{"compound": "In2Ga3P2Sb3", "space_group": "Cm", "system": "Sn substituting for In (next to 2 P and 2 Sb), 1 in 6", "method": "PET-MAD-S 1.6 (machine-learned potential)", "ΔE_sub [eV]": 0.78}
{"compound": "La2AlGe2", "space_group": "P4/mbm", "system": "neutral Al-on-Ge antisite, 30-atom cell", "method": "r²SCAN", "average nearest-neighbor outward relaxation at the defect site [Å]": 0.005, "largest displacement magnitude among host-lattice atoms [Å]": 0.066}